{"compound": "TiWB", "space_group": "Cmcm", "method": "r2SCAN", "average interband ε₂ between 800 and 2500 nm": 27}
{"compound": "Au1 Bi1 Pd4", "space_group": "#12", "method": "r2SCAN", "average interband ε₂ between 800 and 2500 nm": 42}